Calculated properties

[PBEsol (partly with r2SCAN force constants) + T-matrix and Boltzmann transport] 4H-SiC, Zn_Si defect, 4H, hex. Si site, net charge -2, 1E+20 defects/cc, excl. free-carrier scattering, orientation avg. (remark: the same calculation in r2SCAN missed its lab check on dopants that give free carriers; the defect's scattering is probably a little low; from a small supercell, whose images affect the defect strongly): phonon thermal conductivity at room temperature with defect-induced force-constant changes but no mass difference = 304 W m⁻¹ K⁻¹